formula  space group  functional  result
SrPbZr3O8  Cm  r²SCAN  formation energy per atom -3.23 eV/atom
LaPd₄Se₂  P4₂/mnm  r²SCAN  cell length a 7.823 Å; lattice parameter c 4.184 Å